Calculations on rhombohedral Y₄Pd₂Ag(101̄1) surface [R3̄m] (12.6 Å film) with GGA-PBEsol yield a density of states within about 0.2 eV of the Fermi energy of 0.823 states/eV per atom. Calculations on Ni substituting for Mo in scheelite-type SrMoO4 [I41/a] (1 in 4) with GGA-PBEsol (remark: doubtful) yield a calculated largest spacing between adjacent energy levels near the Fermi level of 1.633 eV.